{"formula": "KHf2(AsO4)3", "sg": "R-3c", "xc": "DFT-r2SCAN", "mass density [g/cm^3]": 4.65, "decomposition energy (negative if stable) [meV per atom]": -40, "cohesive energy [eV/atom]": 5.42}
{"formula": "Gd16Ga8O35", "sg": "#1", "xc": "DFT-r2SCAN", "mass density [g/cm^3]": 6.91, "decomposition energy (negative if stable) [meV per atom]": 43, "cohesive energy [eV/atom]": 6.33}